The reaction O(surface) + F2(g) → 2 F(surface) + 1/2 O2(g) on (111) surface of cubic bixbyite In2O3, initially clean, after substitution of 2 F for each of 5.1 O atoms per nm² (lateral cell area of 1.78 nm²) was studied in rev-vdW-DF2//r2SCAN+rVV10 (remark: not checked against measurements; a rebuilt layer, which a real surface needn't reach), where its mean ΔE_rxn from zero up to this coverage equals -4.39 eV.
YRu4Sn6 [I-42m, No. 121] (after r2SCAN structural relaxation) was studied in r2SCAN + Boltzmann transport with a constant relaxation time (remark: this method missed its lab check on Hall coefficients for a constant mean free path), where its low-field Hall coefficient R0 for H ∥ a at T = 295 K equals 4.78 ×10⁻¹⁰ m³/C, its initial slope dρ_H/dB of the ordinary Hall resistivity at 295 K for B ∥ c (negative if electron-like) equals 14.6 ×10⁻¹⁰ m³/C and its direction-averaged ordinary low-field Hall coefficient RH at 295 K (negative for electrons) equals 8.07 ×10⁻¹⁰ m³/C.